With MACE-MPA-0 (machine-learned potential), we obtain for CaCu3O4 (space group Cmmm, No. 65) an incompressibility of 97 GPa.

Calculations on CsCl-type RhGa with WC yield a density of states N(E) averaged over approximately EF ± 0.2 eV of 0.425 states/eV per atom and an average vF of 4.673 10⁵ m/s.

Calculations on MgIn2SnAs4 (space group Fmm2, No. 42) with PBEsol (remark: doubtful: the gap is so narrow that the bands may be crossed or inverted) yield a calculated Eg of 0.1 eV.

With HSE06, we obtain for Ir2P3N (space group P2_1, No. 4) a calculated Eg of 1.0 eV.